Simulation summary

r2SCAN+rVV10 gives BaZnBi2 (space group I4/mmm, tetragonal) a formation energy from the elements of -0.62 eV atom⁻¹. r2SCAN+U predicts that CaV2O4 (space group P21/c, monoclinic) has a formation energy from the elements of -2.81 eV atom⁻¹.